DFT results

Q: What does ωB97M-V//r2SCAN+rVV10 give for the reaction Al(OiPr)* + 2 F* → Al vacancy + AlF2(OiPr)(g) at a top Al atom (originally bonded to 5 F) on surface site with coordination number 5 on α-AlF3(01-12) (A = 1.92 nm² per surface cell) (remark: not checked against measurements)?
A: The energy required for desorption of the etch product is 6.06 eV.

Q: What does HSE06-D3(BJ)//r2SCAN+rVV10 give for the reaction ZrI4* → ZrI4(g) at the added Zr atom (originally bonded to 6 F) on β-ZrF4(100) with one added ZrF4 unit (1.54 nm² cell) (remark: not checked against measurements)?
A: The energy required for desorption of the etch product is 1.27 eV.

Task: estimate the RPBE//r2SCAN+rVV10 result for the reaction ScI2* + F* → Sc vacancy + ScFI2(g) at a top Sc atom (originally bonded to 5 F) on 5-fold site on the ScF3(100) surface (A = 1.62 nm² per surface cell) (remark: not checked against measurements; a state may be metastable; includes a rearrangement of the surface; the vacancy's form may be peculiar to r2SCAN+rVV10).
Answer: energy required for desorption of the etch product 3.91 eV

Task: estimate the RPBE//r2SCAN+rVV10 result for the reaction LaCl3(CO)2* + 3 H* (on O) → La vacancy holding 3 H + LaCl3(CO)2(g) at a top La atom (originally bonded to 6 O) on pristine (0001) facet of h-La2O3 (A = 1.20 nm² per surface cell) (remark: not checked against measurements; a state may be metastable; the last uptake includes an O atom's return to its site).
Answer: energy required for desorption of the etch product 1.23 eV

Task: estimate the HSE06-D3(BJ)//r2SCAN+rVV10 result for the reaction Al(OiPr)* + 2 F* → Al vacancy + AlF2(OiPr)(g) at a top Al atom (originally bonded to 3 F and 3 O) on fluorinated α-Al2O3(0001), with 10.2 F per nm² (in a rebuilt form of the surface, 1.37 nm² cell) (remark: not checked against measurements; the surface has many rebuilt forms, and lower ones may exist).
Answer: energy required for desorption of the etch product 5.78 eV

Task: estimate the RPBE//r2SCAN+rVV10 result for the reaction Sn(HCOO)3* + F* → Sn vacancy + SnF(HCOO)3(g) at a top Sn atom (originally bonded to 5 O and 1 F) on fluorinated rutile SnO2(110) surface with F coverage of 9.3 nm⁻² (A = 1.29 nm² per surface cell) (remark: not checked against measurements; a state may be metastable; sensitive to the slab's thickness).
Answer: energy required for desorption of the etch product 0.50 eV

Task: estimate the ωB97M-V//r2SCAN+rVV10 result for the reaction In(OH)2* + F* → In vacancy + InF(OH)2(g) at a top In atom (originally bonded to 6 F) on InF3(01-12) surface (A = 1.17 nm² per surface cell) (remark: not checked against measurements).
Answer: energy required for desorption of the etch product 5.19 eV

Task: estimate the HSE06-D3(BJ)//r2SCAN+rVV10 result for the reaction Zr(hfac)* + 3 F* → Zr vacancy + ZrF3(hfac)(g) at a top Zr atom (originally bonded to 6 F; already out on the surface, 6.4 Å from its lattice site) on fluorinated (-111) surface of monoclinic ZrO2 with 18.0 F atoms per nm² (1.33 nm² supercell with the surface rebuilt) (remark: not checked against measurements; the surface has many rebuilt forms, and lower ones may exist; the surface is metastable, as it has a lower form).
Answer: energy required for desorption of the etch product 2.74 eV

Q: What does ωB97M-V//r2SCAN+rVV10 give for the reaction YI2* + F* → Y vacancy + YFI2(g) at a top Y atom (originally bonded to 8 F) on YF3(010) (1.66 nm² cell) (remark: not checked against measurements)?
A: The energy required for desorption of the etch product is 6.54 eV.

Task: estimate the HSE06-D3(BJ)//r2SCAN+rVV10 result for the reaction Ga(PMe3)2* + 3 F* → Ga vacancy + GaF3(PMe3)2(g) at a top Ga atom (originally bonded to 5 F) on GaF3 (amorphous) (A = 1.39 nm² per surface cell) (remark: not checked against measurements; one site of one small amorphous model).
Answer: energy required for desorption of the etch product 3.87 eV

Q: What does RPBE//r2SCAN+rVV10 give for the reaction Zn(PMe3)* + 2 F* → ZnF2(PMe3)(g) at the added Zn atom (originally bonded to 5 F) on ZnF2(110) slab with one more ZnF2 unit (A = 1.65 nm² per surface cell) (remark: not checked against measurements; a state may be metastable)?
A: The energy required for desorption of the etch product is 1.40 eV.

Q: What does RPBE//r2SCAN+rVV10 give for the reaction Co(THF)2* + 2 Cl* → CoCl2(THF)2(g) at the added Co atom (originally bonded to 4 Cl) on CoCl2(10-14) with one added CoCl2 unit (1.49 nm² cell) (remark: not checked against measurements; its electronic state is in doubt)?
A: The energy required for desorption of the etch product is -0.06 eV.